Computed values

| formula | symmetry | measured | theory | result |
|---|---|---|---|---|
| GaAl7Te12 | Pm | - | r²SCAN+rVV10 | density 4.67 g/cm³; energy above competing phases 9 meV/atom; cohesive energy 3.46 eV/atom |
| NbCsO2F2 | Pc | - | PBEsol | density 4.88 g/cm³; energy above competing phases -2 meV/atom |
| Ru3BaGe2 | P6/mmm | - | r2SCAN | density 8.74 g/cm³; energy above competing phases 269 meV/atom; cohesive energy 4.96 eV/atom; states at Fermi level 0.50 per eV per atom |
| Na3CaFe2P3O12 | C2/c | - | r²SCAN+U | density 3.32 g/cm³; energy above competing phases 39 meV/atom |
| Zr3ScN3 | Cm | - | PBEsol | density 6.40 g/cm³; energy above competing phases 14 meV/atom; states at Fermi level 0.29 per eV per atom |
| NbTcSi | P-62m | - | r2SCAN | density 8.22 g/cm³; energy above competing phases -102 meV/atom; cohesive energy 6.47 eV/atom; states at Fermi level 0.79 per eV per atom |
| HgNH2Cl | Pmma | HgNH2Cl (phase not stated): density 5.38 g/cm³ (298 K) | r²SCAN+rVV10 | density 5.60 g/cm³; energy above competing phases 124 meV/atom; cohesive energy 2.76 eV/atom |
| WTaTi2C4 | I-4m2 | - | r2SCAN | density 10.17 g/cm³; energy above competing phases 53 meV/atom; cohesive energy 7.68 eV/atom; states at Fermi level 0.28 per eV per atom |
| Nb2SiTe4 | P2_1/c | - | r²SCAN+rVV10 | density 6.58 g/cm³; energy above competing phases -25 meV/atom; cohesive energy 4.62 eV/atom |
| PdBa3O4 | Pmmm | - | r²SCAN+rVV10 | density 6.64 g/cm³; energy above competing phases 0 meV/atom; cohesive energy 5.22 eV/atom |
| Na2NiSi17 | Imma | - | HSE06 | density 2.45 g/cm³; energy above competing phases 43 meV/atom |
| La2RuOs3 | R-3m | - | r²SCAN+rVV10 | density 13.83 g/cm³; energy above competing phases 94 meV/atom; cohesive energy 6.88 eV/atom; states at Fermi level 1.08 per eV per atom |
| SiSe2 | I-4 | SiSe2 (Ibam): density 3.65 g/cm³; SiSe2 (phase not stated): cohesive energy 3.61 eV per atom (heats of formation) | r2SCAN | density 2.27 g/cm³; energy above competing phases 28 meV/atom; cohesive energy 3.74 eV/atom |
| WB6O12 | R-3 | - | r2SCAN | density 2.73 g/cm³; energy above competing phases 73 meV/atom; cohesive energy 6.59 eV/atom |
| PtTe2 | R-3m | PtTe2 (moncheite, P-3m1): density 10.16 g/cm³ | r²SCAN+rVV10 | density 9.19 g/cm³; energy above competing phases 26 meV/atom; cohesive energy 4.11 eV/atom; states at Fermi level 0.236 per eV per atom |
| BeTm2B3C2 | Amm2 | - | r2SCAN | density 7.84 g/cm³; energy above competing phases 101 meV/atom; states at Fermi level 0.19 per eV per atom |